compound & space group & method & net magnetic moment μ [Bohr magnetons per atom] \\
\hline
Ga6FeLa2 & Fm-3m & r2SCAN & 0.28 \\
Cu2GdTlF8 & I422 & r2SCAN+U & 0.75 \\
IrLa5Ge2N & Cmc21 & r2SCAN & 0.07 \\
Sc2BaAs2 & I4/mmm & r2SCAN+rVV10 & 0.00 \\
Zn2Zr4C & Fd-3m & r2SCAN & 0.10 \\
PaCr2IO8 & Cmmm & r2SCAN & 0.00 \\
Cu3Ra2O4Br2 & I4/mmm & r2SCAN+U & 0.09 \\
MoLiF4 & P21/c & r2SCAN+U & 0.00 \\